Computed values

DFT-PBEsol gives a substitutional S impurity at the O site (S_{O}) (site 5 of 5) in yttrium disilicate (Y₂Si₂O₇) (P2₁/m, no. 11) (1-in-28 replacement) (remark: doubtful: the cell isn't fully relaxed) a substitution energy E_sub of 3.7 eV.

vdW-DF-C09 gives a substitutional Au impurity at the Se site (Au_{Se}) (site 1 of 2) in epsilon-indium monoselenide (1-in-16 replacement) (remark: doubtful: it includes the strain energy of another functional's geometry) a substitution energy E_sub of 2.4 eV.

DFT-r2SCAN predicts that the V₈Cr (100) surface (I4/mmm, no. 139) (slab thickness = 17.7 Å) has a specific surface energy of 2.6 J m⁻².

DFT-r2SCAN gives Ca₂NiO₄ (Fd-3m, no. 227) a unit cell dimension a of 9.068 Å, a mass per unit volume of 3.614 g/cm3, a mean nearest-neighbour (NN) spacing of 1.985 Å and a Ni–neighbour distance averaged over the 4 closest atoms of 1.843 Å.

DFT-PBEsol gives VRuCoGa (F-43m, no. 216) a lowest ω_opt(Γ) (< 0 if imaginary) of 198.5 1/cm.

DFT-HSE06 gives Mo substituting for W in Nb3WC4 (R-3m) (1 in 4) a substitution energy E_sub of -0.2 eV.

HSEsol predicts that zirconium molybdate (ZrMo₂O₈) (C2/m, no. 12) has a calculated electronic band gap of 4.1 eV.

DFT-PBEsol predicts that a substitutional Sn impurity at the P site (Sn_{P}) in ordered BeGe₀.₅Si₀.₅P₂ (I-4, no. 82) (1-in-16 replacement) has a calculated HOMO-LUMO gap of 0.000 eV.

DFT-PBEsol predicts that the LiTaIrAl (110) surface (F-43m, no. 216) (slab thickness = 10.8 Å) has a work function of 3.8 eV.

DFT (LDA) predicts that a neutral Sn antisite on the Ag site (Sn_{Ag}) in MgAgSn (F-43m, no. 216) (24-atom cell, μ_i = μ_i(pure element)) (remark: doubtful: it includes the strain energy of another functional's geometry) has a ΔE_f of 0.2 eV.

DFT-PBEsol gives a substitutional vanadium impurity at the Nb site in NbSn₅ (Pmma, no. 51) (1-in-4 replacement) a mean density of states in a window of roughly ±0.4 eV centred on E_F of 0.526 states/eV per atom.

PET-OMat-S (machine-learned potential) gives the CeRuSi₃ (100) surface (I4mm, no. 107) (slab thickness = 8.3 Å) a specific surface energy of 1.3 J m⁻².

DFT (LDA) predicts that the L10 VIr (101) surface (slab thickness = 8.7 Å) has a mean density of states in a window of roughly ±0.2 eV centred on E_F of 0.974 states/eV per atom.

DFT-PBEsol predicts that a substitutional N impurity at the O site (N_{O}) (site 4 of 4) in GdBiO₃ (Cm, no. 8) (8.33% N-doped) has a unit cell dimension a of 8.774 Å, a unit-cell parameter b of 8.628 Å, a lattice constant c of 4.264 Å, an average distance from the dopant site to its 3 nearest neighbors of 2.299 Å and a change in cell volume per atom of -4.578 %.

N12-SX gives K2CaSn2S4 (C2/m) a calculated electronic band gap of 1.8 eV.

TM gives a substitutional As impurity at the Bi site (As_{Bi}) in Mg₃Rh₃Bi (R-3m, no. 166) (1-in-4 replacement) (remark: doubtful: it includes the strain energy of another functional's geometry) a substitution energy E_sub of -0.7 eV.